Simulation summary

When hexagonal cuprous chromite [P6₃/mmc, No. 194] is calculated with HSE06, the net spin moment is 0.8 μB per atom.

When tetragonal Mn₆SiGeC₂ [I4̄2m, No. 121] is calculated with LDA, the electronic DOS in a window of about ±0.2 eV centered on the Fermi energy is 0.976 states/eV per atom, the spin polarization around the Fermi energy is -8.42 % and the largest local magnetic moment (spin contribution) is 2.219 Bohr magnetons.